{"compound": "wurtzite ZnO", "system": "As-for-O substitution (AsO), charge 0, spin 1/2, about Cs symmetry, nucleus: Zn with 3 O at 1.96 to 1.98 Å and 1 As at 2.35 Å, 2.35 Å from the atom with the most spin", "method": "DD-PBE0 on HSE06 geometries", "remark": "the isotropic part lacks core polarization", "isotropic ⁶⁷Zn hyperfine coupling a [MHz]": 7.16, "axial ⁶⁷Zn hyperfine coupling b (A∥ = a + 2b) [MHz]": 4.55}
{"compound": "ZnGaInO4", "space_group": "P2/m", "system": "missing Zn atom (VZn), Ga and Zn ordered in rows, charge +1, spin 1/2, about C1 symmetry, nucleus: Zn with 5 O at 1.95 to 2.21 Å, 2.87 Å from the atom with the most spin", "method": "PBEsol on HSE06 geometries", "remark": "the state is in doubt; the isotropic part lacks core polarization", "isotropic ⁶⁷Zn hyperfine coupling a [MHz]": 0.41, "axial ⁶⁷Zn hyperfine coupling b (A∥ = a + 2b) [MHz]": 1.85}